Sc$_{2}$PtRh$_{7}$In$_{6}$ (No. 6) | DFT (PBEsol) | mixing energy relative to ScRh$_{4}$In$_{3}$ and ScPt$_{4}$In$_{3}$ in the R$\bar{3}$m structure: 4.198 meV/atom